First-principles data

HISS predicts that the Fe8Co2Si(100) surface [C2/m] (film thickness 13.7 Å) has a work function φ of 4.11 eV. mBEEF gives the CaScSb(001) surface [I4/mmm] (film thickness 16.0 Å) a work function φ of 2.03 eV. r²SCAN predicts that the BaLaTe2(10-10) surface [R-3m] (film thickness 5.4 Å) has a work function φ of 2.91 eV. HSE predicts that the TaPt(110) surface [P4/nmm] (film thickness 7.1 Å) has a work function φ of 4.71 eV.